{"formula": "LuH₂O₂Cl", "sg": "Pnma, No. 62", "case": "phosphorus at the oxygen position (PO) (site 1 of 2), 1 of 16 replaced", "xc": "HSE", "calculated widest band gap in the vicinity of the Fermi level [eV]": 2.289, "calculated electronic gap between occupied and empty levels [eV]": 1.530, "total spin moment per cell [μ_B]": 1}